Computed values

Calculations on a single Hf adatom at a close-packed step on the Rh(100) surface with transition-state theory on RPBE with PBEsol's prefactor (remark: the same calculation in r2SCAN+rVV10 missed its lab check on barriers) yield a rate per path of descending the step by a hop (25 °C) of 5.1e-15 s⁻¹, a rate per path of descending the step by a hop (100 °C) of 1.1e-09 s⁻¹, a rate per path of descending the step by a hop (250 °C) of 0.0013 s⁻¹ and a rate per path of descending the step by a hop (400 °C) of 3.1 s⁻¹.

With transition-state theory on PBEsol, we obtain for a single Hf adatom at a close-packed step on the Nb(110) surface (remark: the same calculation in r2SCAN+rVV10 missed its lab check on barriers) a rate per path of descending the step by a hop (25 °C) of 9.8e-13 s⁻¹, a rate per path of descending the step by a hop (100 °C) of 7e-08 s⁻¹, a rate per path of descending the step by a hop (250 °C) of 0.024 s⁻¹ and a rate per path of descending the step by a hop (400 °C) of 28 s⁻¹.

With transition-state theory on r2SCAN+rVV10 with PBEsol's prefactor, we obtain for a single Co adatom at an A step (with a square microfacet) of Ru(0001) (remark: this method missed its lab check on barriers; the slab's magnetism may be an artefact) a rate per path of descending the step by a hop (25 °C) of 40000 s⁻¹, a rate per path of descending the step by a hop (100 °C) of 1.6e+06 s⁻¹, a rate per path of descending the step by a hop (250 °C) of 1.1e+08 s⁻¹ and a rate per path of descending the step by a hop (400 °C) of 1.1e+09 s⁻¹.

Calculations on the isolated Zr adatom on Ni(111) at an A step (square microfacet) with transition-state theory on RPBE (remark: the same calculation in r2SCAN+rVV10 missed its lab check on barriers) yield a rate per path of descending the step by a hop (25 °C) of 0.0020 s⁻¹, a rate per path of descending the step by a hop (100 °C) of 1.8 s⁻¹, a rate per path of descending the step by a hop (250 °C) of 4200 s⁻¹ and a rate per path of descending the step by a hop (400 °C) of 310000 s⁻¹.

With transition-state theory on RPBE with r2SCAN+rVV10's prefactor, we obtain for a single Zn adatom at an A step (with a square microfacet) of Al(111) (remark: the same calculation in r2SCAN+rVV10 missed its lab check on barriers; only a scale, as the barrier is under 3 kT) a rate per path of descending the step by a hop (250 °C) of 2.1e+11 s⁻¹ and a rate per path of descending the step by a hop (400 °C) of 3.5e+11 s⁻¹.

With transition-state theory on r2SCAN+rVV10, we obtain for an isolated Sb adatom at the B-type step (triangular microfacet) on Ag(111) (remark: this method missed its lab check on barriers) a rate per path of descending the step by a hop (25 °C) of 6.3 s⁻¹, a rate per path of descending the step by a hop (100 °C) of 1300 s⁻¹, a rate per path of descending the step by a hop (250 °C) of 530000 s⁻¹ and a rate per path of descending the step by a hop (400 °C) of 1.5e+07 s⁻¹.

Calculations on a single Cr adatom at a close-packed step on the Au(100) surface with transition-state theory on RPBE with r2SCAN+rVV10's prefactor (remark: the same calculation in r2SCAN+rVV10 missed its lab check on barriers) yield a rate per path of descending the step by a hop (25 °C) of 0.11 s⁻¹, a rate per path of descending the step by a hop (100 °C) of 61 s⁻¹, a rate per path of descending the step by a hop (250 °C) of 79000 s⁻¹ and a rate per path of descending the step by a hop (400 °C) of 4.2e+06 s⁻¹.

With transition-state theory on RPBE, we obtain for the isolated Nb adatom on Co(0001) at an A step (square microfacet) (remark: the same calculation in r2SCAN+rVV10 missed its lab check on barriers) a rate per path of descending the step by a hop (25 °C) of 0.0062 s⁻¹, a rate per path of descending the step by a hop (100 °C) of 5.2 s⁻¹, a rate per path of descending the step by a hop (250 °C) of 11000 s⁻¹ and a rate per path of descending the step by a hop (400 °C) of 770000 s⁻¹.